DFT results

With PBEsol, we obtain for rhombohedral SrTaSb2 in #166 a heat of formation of -0.33 eV/atom.